First-principles data

| Formula | Space group | System | Functional | Remark | Conduction-band effective mass [mₑ] |
|---|---|---|---|---|---|
| NaCuRe₂O₈ | I-4 | - | PBEsol | doubtful | 3.84 |
| HgZn₂S₃ | P3m1 | - | PBEsol | - | 0.10 |
| InScN₂ | R3m | - | PBEsol | - | 0.20 |
| LaOH | Fddd | at 6 GPa | r2SCAN+SOC | - | 0.54 |
| In4SiGe3O14 | R-3m | -3% uniaxial strain along [1-100] | PBE | - | 0.20 |
| YTaS₄ | C2/c | - | r2SCAN | - | 0.50 |
| La2LuAlO6 | C2/m | +0.8% uniaxial strain along [001] | r2SCAN | - | 1.09 |
| hafnium titanate | P2₁ | uniaxial [100] strain of +0.5% | PBE | doubtful | 2.44 |